Computed values

[r²SCAN] orthorhombic KLiSO4 (lithium potassium sulphate) (No. 33), (100) face: surface energy γ = 0.38 J/m²
[r²SCAN] cubic Co2RuAl (No. 225), (331) face: surface energy γ = 2.53 J/m²